Computed values

* ordered GaSb0.25P0.25As0.5 (Pm), (1+1) SL: DFT (r2SCAN) (remark: doubtful: it includes the strain energy of another functional's geometry) formation enthalpy -0.4 eV/atom
* PdPtTe2 (P2_1/m): DFT (PBEsol) electronic DOS in a window of about ±0.4 eV centered on the Fermi energy 0.486 states/eV per atom
* CsNaS (P4/nmm): PET-MAD-S 1.6 (machine-learned potential) formation enthalpy -1.3 eV/atom
* ordered ScAl0.5Ga0.5O3 (R3): MACE-MPA-0 (machine-learned potential) volume 11 Å³ per atom
* HfN2W (P-3m1): DFT (PBEsol) electronic DOS in a window of about ±0.4 eV centered on the Fermi energy 0.278 states/eV per atom
* Cd3HgSeSTe2 (P3m1), 1 + 1 superlattice: Stillinger-Weber (force field) single-crystal elastic constant C44 21.56 GPa, maximum zone-centre vibrational frequency of the computational cell 343.6 cm-1, ν (Hill average) 0.293, longitudinal sound speed in the polycrystalline material 3.532 km s⁻¹, polycrystalline transverse sound velocity 1.911 km s⁻¹, Debye temperature derived from elastic moduli 204.6 K
* CFLaY (P3m1), (3+3) SL: PET-MAD-S 1.6 (machine-learned potential) formation enthalpy -1.8 eV/atom
* MoSeTe, 2D sheet: DFT-LDA (remark: doubtful) E_vac − E_VBM 5.0 eV
* AsIn6PSb4 (P3m1), (2+2) SL: hybrid DFT (HSE06) calculated electronic band gap 0.0 eV
* ideal beta-cristobalite silica: DFT (r2SCAN) (remark: doubtful) hole effective mass mh* harmonically averaged over directions 1.542 m₀
* Sb2Se2Te, 2D sheet, 180°-twisted bilayer, Se-on-Se stacking: PET-MAD-S 1.6+D3(BJ) (machine-learned potential) interlayer binding energy Eb of the two sheets 0.340 J/m2
* ordered AlSb0.25As0.75 (P3m1): DFT (r2SCAN) formation enthalpy -0.5 eV/atom